compound & case & functional & remark & result \\
\hline
the reaction CH2CH2OH* + O* → CHCH2OH* + OH* on Ru(0001) & - & harmonic transition-state theory on rev-vdW-DF2 & this method missed its lab check on barriers & lg(kf/s⁻¹) at 200 °C, site-normalised, unit coverages -0.5; lg(kf/s⁻¹) at 300 °C, site-normalised, unit coverages 2.0; lg(kf/s⁻¹) at 400 °C, site-normalised, unit coverages 3.7; 300 °C reverse rate constant per site at unit coverages, log10(k/s⁻¹) 5.0 \\
W(110) (clean surface) & reaction MoCp2H2 → MoH(C5H5)2* + H* (MoCp2H2 = bis(cyclopentadienyl)dihydridomolybdenum) at a full inhibitor layer of aniline (bound by aniline → C6H6N* + ½ H2; 2.0 per nm²), 1.48 nm² cell, gas at 10 Pa & transition-state theory on r2SCAN+rVV10 & not checked against measurements; a spectator ligand has slipped on or left its metal; assumes that the H is carried off; from a constrained structure, not a true saddle; with estimated vibrations & common logarithm of the net per-site reaction rate in s⁻¹ at 150 °C, competition from other reactions ignored -2.0; common logarithm of the net per-site reaction rate in s⁻¹ at 250 °C, competition from other reactions ignored 0.8; common logarithm of the net per-site reaction rate in s⁻¹ at 350 °C, competition from other reactions ignored 1.1 \\
β-Ga2O3(010), hydroxylated, terminal OH 5.8 nm⁻², bridging OH 5.8 nm⁻² & reaction O-H* + O-GaMe2* → (O)2GaMe* + CH4 (later ligand exchange; following O-H* + GaMe3 → O-GaMe2* + CH4; the grafted Ga is bonded to one O and one OH of the surface), 1.37 nm² cell & RPBE//r2SCAN+rVV10 & not checked against measurements & E_rxn to fully separated products -1.01 eV; reaction energy to the separated products at the best site found -0.92 eV; ΔE_rxn (adsorbed products, before desorption) -0.86 eV; energy required to desorb the gaseous product -0.15 eV \\
aqueous cleavage of the Si-Ge bond of Si(OSiH3)(GeH3)2-GeH3 (a cluster model of SiGe under its native oxide) by F⁻ & 3 further explicit waters, etchant at 1 mol/L, associative path & ωB97M-V/SMD//B3LYP-D4 & this method missed its lab check; the change with temperature is unreliable; ωB97M-V's barriers for Ge and SiGe are far above those from measured etch rates & activation free energy at 80 °C (largest rise from the reactants or any earlier minimum) 75.8 kJ mol⁻¹; common logarithm of the transition-state theory (TST) rate per bond per second in 1 molar etchant at 80 °C 1.7 \\
OSG network (SiCOH) of composition Si27C18O45H54 with 1.5 silicon atoms per CH3 group & reaction Si-CH3 + NH3 → Si-NH2 + CH4 of one molecule with one Si-CH3 bond, at one 1.83 Å bond picked for a low transition state, with the attacked Si bonded to 3 O and 1 C, and the leaving C to 3 H and 1 Si at angles of 110°, 110° and 112° to the bond, in the product & r2SCAN+rVV10 & the glass is a bond-switching model & Bader atomic charge Q of the attacked silicon centre 3.23 e; Bader charge on the N atom of the molecule -1.66 e \\
Cu2O(100) slab with 5.6 bridge-bonded OH per nm² (native Cu oxide model) & HfCl4 adsorbed on a full inhibitor layer of bis(dimethylamino)dimethylsilane (bound by SiMe2(NMe2)2 + H* → SiC4H12N* + C2H7N; 1.4 per nm²), less one molecule per cell,, 1.43 nm² cell & r2SCAN+rVV10 & - & nearest-neighbor distance from the molecule's Hf to surface O 2.29 Å; Bader charge of the adsorbate -0.12 e \\
H-covered Si(001)-2×1 with unrebonded SB steps & reaction H* + H* → H2(g) (recombinative desorption) at two neighbouring atoms of a step's edge (Si-H and Ge-H), 4.73 nm² cell & rev-vdW-DF2//r2SCAN+rVV10 & not checked against measurements; a state with two lone dangling bonds may have a lower, spin-polarized form; includes a rearrangement after desorption; its electronic state is in doubt & energy required to desorb the gaseous product 0.08 eV \\
Mo(110) (clean surface) & bis(ethylcyclopentadienyl)ruthenium adsorbed on a full inhibitor layer of acetic acid (bound by AcOH → C2H3O* + O* + ½ H2; 3.9 per nm²), 1.54 nm² cell & transition-state theory on optB88-vdW//r2SCAN+rVV10 & not checked against measurements; with estimated vibrations & Arrhenius Ea for molecular desorption at 250 °C 1.07 eV; decadic logarithm of the molecular desorption rate constant in s⁻¹ at 150 °C 5.4; decadic logarithm of the molecular desorption rate constant in s⁻¹ at 250 °C 7.9; decadic logarithm of the molecular desorption rate constant in s⁻¹ at 350 °C 9.5 \\
the gas-phase protolysis SiCl4 + CH3CH(CH3)OH → SiCl3OCH(CH3)2 + HCl & - & ωB97M-V//ωB97X-D3(BJ) & - & κ_Eck at 100 °C for the highest-lying TS 1; κ_Eck at 200 °C for the highest-lying TS 1; κ_Eck at 300 °C for the highest-lying TS 1; κ_Eck at 400 °C for the highest-lying TS 1 \\
amorphous GeS2 network & one Ar atom, at one cell's bottleneck, centred 2.48 Å from the nearest atom of the undisturbed glass, closest contact Ar to S 3.02 Å, at the transition state & r2SCAN+rVV10 & a learned potential made the glass; the top is approximate, as no saddle converged & guest harm. vib. freq. (highest, glass fixed) 170 cm^-1; 2nd highest harmonic vibrational wavenumber of the guest in the rigid glass 130 cm^-1 \\
sinoite (Si2N2O) & substitutional P on the Si site next to H in an interstitial position (P_Si–H_i), charge 0, atom: O with 1 P at 1.61 Å and 1 Si at 1.65 Å, 1.6 Å from the defect & r2SCAN ΔSCF & such values missed their lab check & O 1s core-level shift relative to the perfect crystal 0.15 eV; O 1s initial-state CLS vs. defect-free bulk 0.36 eV; core-hole screening component of the oxygen 1s XPS chemical shift vs. the defect-free crystal -0.21 eV \\
gas-phase SiHBrI2 fragmenting into SiHBrI and atomic iodine & - & CCSD(T)//ωB97X-D3(BJ) & not checked against measurements & bond dissociation energy (BDE) at 0 K 2.96 eV \\